Simulation summary

r2SCAN+rVV10 run on Ti(OiPr)4 adsorbed on bare Al(111), coverage 0.69 per nm², intact finished: deformation energy of the substrate = 0.38 eV, E_def(adsorbate) = 2.23 eV, interaction energy of the deformed adsorbate and surface = -4.41 eV, non-local van der Waals contribution to the adsorption energy = -0.92 eV
BEEF-vdW on rev-vdW-DF2 geometries run on wurtzite ZnO, clean (10-10) surface, ordered monolayer of the thiol C2H6S (R-SH → RS* + H*, R = ethyl, H* on a surface anion) (remark: not checked against measurements; a small difference, which magnifies errors) finished: energy change per molecule added on taking the packing density from 2.98 to 3.98 per nm² (negative if energy is released) = -1.3 eV, energy change per molecule added on taking the packing density from 3.98 to 4.47 per nm² (negative if energy is released) = -0.9 eV
PBEsol ΔSCF on r2SCAN+rVV10 geometries run on clean (-111)-oriented monoclinic HfO2 surface, Si atom (bonded to 4 O, and to O of the surface) of intact adsorbed Si(OEt)4, coverage 0.76 per nm² (remark: its lab check passed, but had no case like this) finished: E_B(Si 2p3/2) (adsorbate-free surface E_vac = 0, calibrated to one experimental line) = 108.03 eV
r2SCAN ΔSCF on r2SCAN+rVV10 geometries run on bare AlN(10-10), C atom (bonded to O and Mo, and to N of the surface; C-O 1.29 Å, C-Mo 2.20 Å, C-surface N 1.44 Å) of intact adsorbed Mo(CO)6, coverage 1.08 per nm² (remark: its lab check passed, but had no case like this; a bond of the surface opens; less sure, as electrons probably drifted into a level that the hole pulls down) finished: E_B(C 1s) (adsorbate-free surface E_vac = 0, calibrated to one experimental line) = 291.16 eV
HSE06 on r2SCAN geometries run on amorphous In-Ga oxide (In:Ga = 2:1), H atom (of a hydroxyl; nearest O at 0.981 and 1.99 Å; its O has In at 2.19 Å (which has 6 O), In at 2.23 Å (6 O), Ga at 2.24 Å (6 O)) at interstitial H (charge -1; as a hydroxyl; nearest metals Ga at 2.6 Å, In at 2.7 Å, In at 2.7 Å, In at 2.8 Å and Ga at 3.0 Å) (remark: such values missed their lab check, which had only other elements; a learned potential made the glass; it may ionize in a larger cell; metals trap two of the electrons, and in HSE06 such forms are almost never as stable as charge +1) finished: ²H quadrupolar coupling constant (C_Q) = 0.250 MHz, quadrupolar asymmetry = 0.04
rev-vdW-DF2 run on the reaction Mo(C6H6)2(g) + Si2H6(g) → MoSi2(s) + C6H6(g) + 3 C2H2(g) + 3 H2(g) (remark: this method missed its lab check, putting depositions too far uphill) finished: reaction energy from total electronic energies = 3.75 eV, ΔG at 200 °C with each gas at 1 bar = 0.02 eV, ΔG at 300 °C with each gas at 1 bar = -0.68 eV, ΔG at 400 °C with each gas at 1 bar = -1.38 eV
HSE06 hybrid DFT run on rutile SnO2 (space group P42/mnm), Cl(O), charge +1 (remark: its small supercell probably lowers the symmetry; rough, as an atom is too loosely held to be harmonic) finished: on-site spring constant k_min of chlorine in the most compliant direction = 0.9 eV/Å², middle eigenvalue of the on-site force-constant matrix of Cl = 13.2 eV/Å², maximum principal value of the onsite force-constant tensor Φ_ii of the chlorine atom = 25.8 eV/Å²
r2SCAN molecular dynamics run on bare tetragonal SrTiO3(001), TiO2-ended, recoil ejection of Sr from the surface, kick along the outward normal to the Sr atom, which has 12 Sr-O bonds to the surface and lies 1.85 Å below the highest atom, 1.21 nm² cell at 0 K (remark: not checked against measurements) finished: est. post-escape outward K.E. of Sr (recoil energy 21.69 eV) = 0.60 eV, est. post-escape outward K.E. of Sr (recoil energy 22.88 eV) = 1.70 eV, est. post-escape outward K.E. of Sr (recoil energy 24.4 eV) = 3.43 eV
r2SCAN+rVV10 run on a single Mo adatom at a close-packed step of V(110) (remark: the adatom is metastable, as it's lower once it enters or rearranges the surface) finished: E(step foot) − E(terrace) = -0.688 eV
r2SCAN ΔSCF on r2SCAN+rVV10 geometries run on hydroxylated α-Al2O3(0001) surface with 15.3 bridging OH groups per nm², C atom (in C5CrO5; bonded to O and Cr; one of 5 alike) of the adsorbed product of the step Cr(CO)6 → Cr(CO)5* + CO, coverage 0.73 per nm² (remark: not checked against measurements; the product may have lower forms) finished: C 1s CLS, initial-state component, relative to C bonded to O and Cr in Cr(CO)6(g) = -1.26 eV
r2SCAN meta-GGA run on non-crystalline In–Ga–Zn oxide with [In]:[Ga]:[Zn] = 2:1:1, 15 O atoms (those within 4 Å of the defect) at an O vacancy with one H 2.3 Å away (charge -1; as H on metal; the missing O was bonded to 1 In, 1 Ga and 1 Zn; the metals nearest to the vacant site are Ga at 1.6 Å, In at 1.8 Å, Zn at 2.6 Å, Zn at 2.9 Å and Ga at 3.4 Å) (remark: not checked against measurements; a learned potential made the glass; metals trap two of the electrons, and in HSE06 such forms are almost never as stable as charge +1; without the cell's charged background, about 0.2 eV higher per unit of positive charge) finished: mean initial-state O 1s core-level shift (CLS) in binding energy vs. the same atoms without the defect = -0.12 eV
HSE06 hybrid DFT run on MgO, Re(Mg), in its lowest form at each charge (remark: the supercell may bias an open shell's anisotropy; not checked against measurements) finished: (+1/0) charge transition level above the VBM at -1.5% hydrostatic volume change = 4.613 eV, (+1/0) charge transition level above the VBM at +1.5% hydrostatic volume change = 4.619 eV, defect level (+1/0) above E_v with -2% biaxial strain in the (001) plane, in the energetically preferred orientation = 4.541 eV, defect level (+1/0) above E_v with +2% biaxial strain in the (001) plane, in the energetically preferred orientation = 4.616 eV, thermodynamic transition level (+1/0) relative to the valence band maximum, uniaxial stress along [110] giving -1% strain, energetically preferred orientation = 4.576 eV, thermodynamic transition level (+1/0) relative to the valence band maximum, uniaxial stress along [110] giving +1% strain, energetically preferred orientation = 4.575 eV
r2SCAN+rVV10 run on amorphous phase of GeSe2, reaction Se-Se + HCl → Se-Cl + H-Se of one molecule with one Se-Se bond, at one 2.35 Å bond picked as typical, with the attacked Se bonded to 1 Se and 1 Ge, and the leaving Se to 1 Se and 1 Ge at an angle of 96° to the bond (remark: a learned potential made the glass; other bonds change too; the highest of 2 saddles; the attacked bond doesn't fully break) finished: transition-state ΔZPE with respect to the free molecule and the bare glass = -0.02 eV
RPBE run on Ag at the coincidence interface of Mo(110) with Ta-terminated WC-type TaN(0001), one solute atom per 1.05 nm², matched at 15:14 surface cells, rotated by 0.4°, TaN strained by 1.4% and -0.7% (remark: not checked against measurements; an idealized interface, with no sites tried inside the TaN) finished: minimum segregation energy over all sites, relative to a substitutional site in bulk Mo (negative if bound) = -0.48 eV
HSE06 on r2SCAN+rVV10 geometries run on barium-doped Hf0.5Zr0.5O2, antipolar orthorhombic phase (Pbca), 3.12% of cation sites doped, 1.56% of oxygen sites vacant as compensation, clamped to the polar phase's (001) plane at -2% biaxial strain, in its own lowest orientation, one quasi-random Zr16Hf15BaO63 cell (remark: not checked against measurements) finished: relative energy (polar Pca2_1 film = 0) = -45.6 meV per formula unit
rev-vdW-DF2 with HSE06 band edges run on ZnTe, Rh(Zn), with the pure elements as reservoirs (remark: not checked against measurements) finished: midgap formation energy = 2.17 eV, lowest-formation-energy charge state at midgap = 0.00 e